Compound  Symmetry  Case  Method  Remark  Result
KSrBi2  C2/m, No. 12  -  DFT (r2SCAN)  -  average energy of a set of vacancies 0.53 eV
Sc3GeN2  P6_3/mmc, No. 194  interstitial hydrogen  DFT (r2SCAN)  -  binding energy of a single interstitial H atom -0.44 eV; change in cell volume induced by one extra hydrogen atom 1.2 Å³; M_tot(host cell + one H atom) − M_tot(host cell) 0.00 Bohr magnetons
TaRuB  Pmma, No. 51  -  DFT (r2SCAN)  -  bulk modulus B 308 GPa
BaMgCdSe3  Cmcm, No. 63  neutral selenium monovacancy, Se-rich  r2SCAN+rVV10  -  defect formation enthalpy ΔHf 2.35 eV
VSeS  R3m, No. 160  -  r2SCAN+rVV10  -  interlayer sliding barrier 2.00 meV Å⁻²; energy barrier for interlayer sliding at the more resistant gap if two exist 2.00 meV Å⁻²
Gd3AlN  Pm-3m, No. 221  -  DFT (r2SCAN)  -  average volume per atom 22.6 Å³/atom
Li4Ag7Cd  P-1  (001) surface  DFT (r2SCAN)  -  ΔE_H* (r2SCAN) -0.29 eV; ΔE_S* (r2SCAN) -1.77 eV; r2SCAN adsorption energy of H relative to that of S 1.48 eV
EuMg2Ag  Cmcm  (010) surface  DFT (r2SCAN)  on (010), next to Eu and Mg  EFS(NH3 dissociation, adjacent fragments, r²SCAN) -1.90 eV
Zn3PI2Br  Pm, No. 6  -  G₀W₀@r2SCAN  -  calculated fundamental band gap from G₀W₀ 3.11 eV
ZnBe3O4  I-42m  -  DFT (r2SCAN)  -  shear modulus of elasticity 115 GPa; Young's modulus of elasticity 289 GPa
silver permanganate  P2_1/c, No. 14  -  DFT (r2SCAN)  -  bulk modulus B 35 GPa
V10Ge3Si3  Fmm2, No. 42  (001) facet  DFT (r2SCAN)  -  γ_surf 2.09 J m-2
Ti6Ni16Ge7  Fm-3m  (111) surface, no spin  DFT (r2SCAN)  -  γ_surf 2.06 J m-2
CuV5O12  C2  -  DFT (r2SCAN)  -  average volume per atom 13.2 Å³/atom
Hg2SnSiP4  I-42m  -  hybrid DFT (HSE06)  -  calculated smallest direct gap 0.53 eV; calculated E_gap with SO coupling 0.51 eV; D_calc 6.03 g cm⁻³; decomposition energy (negative if stable) 51 meV/atom
AlGeP  Imm2, No. 44  (100) facet  r2SCAN+rVV10  -  γ_surf 1.14 J m-2
BaGe5  Imma, No. 74  -  DFT (r2SCAN)  -  D_calc 5.81 g cm⁻³; decomposition energy (negative if stable) 126 meV/atom; E_coh 3.76 eV atom⁻¹; electronic DOS g(EF) 0.23 per eV per atom
Nb2Ni3Ga  P6_3/mmc, No. 194  -  DFT (r2SCAN)  -  largest atom-resolved magnetic moment 0.55 Bohr magnetons; μ_0M_s 0.38 T; absolute spin polarisation at the Fermi level 42 %; energy by which FM order is favored over the best competing order 14 meV per magnetic atom
Na2GeS3  P2_1/c, No. 14  -  DFT (r2SCAN)  -  position of the hole polaron level relative to the valence band edge 0.92 eV; energy gain upon hole self-trapping 0.25 eV
TiCo  Pm-3m, No. 221  -  DFT (PBEsol)  -  weighted surface energy of the Wulff shape 2.01 J m-2; flatness of the Wulff polyhedron 1; degree of elongation of the equilibrium particle shape 1; equilibrium crystal shape (ECS) sphericity Ψ 0.91; formation energy of a 5-nanometer particle -0.194 eV atom⁻¹
PrRh2Zn4  P4_2/mnm, No. 136  (211) facet  DFT (r2SCAN)  -  γ_surf 1.25 J m-2
Pr2WC2  P4_2/mnm, No. 136  -  DFT (r2SCAN)  -  average volume per atom 17.9 Å³/atom
FeAl  P4/mmm  (110) surface  DFT (r2SCAN)  on (110), next to Fe  r2SCAN E_act for surface dissociation of CH4 (gas-phase initial state) 1.253 eV; ETS for CH4 dissociation in r2SCAN 1.25 eV
ScZr6N8  Fm-3m, No. 225  Tc in dilute solid solution  DFT (r2SCAN)  -  ΔH_sol(Tc) 0.50 eV; solution energy of Tc at the solubility limit 0.50 eV; change in crystal volume on incorporating a single technetium impurity -1.8 Å³